According to r2SCAN meta-GGA, VRu6Ir2 (023) (space group No. 63) has a work function Φ of 4.94 eV.
According to HSE06 hybrid DFT, VMnP (space group No. 189) has a calculated electronic band gap of 0.00 eV.
At the r2SCAN meta-GGA level, Ba4Lu2ScHO7I2 (space group No. 107) shows a K0 of 38 GPa.
According to r2SCAN+U, NiSO4 (112) (space group No. 63) has an ionization potential (IP) of 7.89 eV.